First-principles data

## Cu₂ZnGeTe₄ (I4̄2m, tetragonal), P = 4 GPa
r²SCAN results
lattice constant a: 5.898 Å
lattice constant c: 11.74 Å
density: 6.306 g/cm³
mean distance to the nearest neighbour: 2.525 Å
mean distance from the Te site to its 4 nearest neighbours: 2.551 Å
expt.: Cu2ZnGeTe4 (stannite, I-42m) at ambient pressure: a = 5.977, c = 11.883 Å (300 K), density 6.067 g/cm³ (300 K, X-ray)

## NdMn₂Ge₉ (C2/c, monoclinic)
GGA-PBE results
energy of formation: 0.01 eV/atom

## ordered GaP₀.₂₅As₀.₇₅ (Amm2, orthorhombic), +1.5% isotropic strain within the (001) plane
PBEsol+SOC results
mean electron mass: 0.04 m_e
expt.: GaP0.25As0.75 (alloy, F-43m): electron mass 0.15 m_e (5.7e+18 carriers per cm³, 300 K, n-type, reflectivity and Faraday rotation)

## LuPdIn (P6̄2m, hexagonal), +1% isotropic strain within the (0001) plane
r²SCAN+SOC results
calculated band gap: 0.00 eV

## Si5C4Ge (P3m1)
TPSS results
remark: doubtful: it includes the strain energy of another functional's geometry
energy of formation: -0.09 eV/atom

## LiFeN (P63mc)
GW (G0W0@PBE) results
remark: doubtful: the k-points may have missed a band edge, or a crossing of bands
calculated band gap: 0.48 eV

## GaNbO₄ (gallium niobate) (Cmmm, orthorhombic)
MACE-MPA-0 (machine-learned potential) results
remark: without LO-TO splitting
top optical phonon: 760 cm-1

## Ta₃GeSi₅ (Cm, monoclinic)
PET-OMat-S (machine-learned potential) results
shear modulus (Hill average): 112.4 GPa
Young's modulus (Hill average): 275.8 GPa
Poisson's ratio (Hill average): 0.227
longitudinal speed of sound in a polycrystal: 5.857 km/s
transverse speed of sound in a polycrystal: 3.482 km/s
elastic Debye temperature: 465.0 K